r2SCAN+rVV10 gives C11H12O6 (No. 2) a formation energy of -0.5 eV per atom.

r²SCAN gives YMg14Hf (Amm2) a states at the Fermi level per eV per atom of its element (Y 4d) of 1.38 and a states at the Fermi level per eV per atom of its element (Hf 5d) of 1.75.

r²SCAN gives LaRh2Zn9 (No. 141) an elastic constant (C11) of 162 GPa, an elastic constant (C12) of 94.0 GPa, an elastic constant (C13) of 65.4 GPa, an elastic constant (C33) of 188 GPa, an elastic constant (C44) of 38.0 GPa and an elastic constant (C66) of 32.0 GPa.

r2SCAN shifted to the HSE06 gap with spin–orbit coupling predicts that Pa(SO4)2I (P-3m1) has a refractive index at long wavelengths of 2.15, an electronic permittivity of 4.62, a birefringence at long wavelengths of 0.654, a birefringence at 589 nm of 0.119, an onset of direct absorption at 1 per μm of 1.45 eV and a computed onset above band gap of 0.05 eV.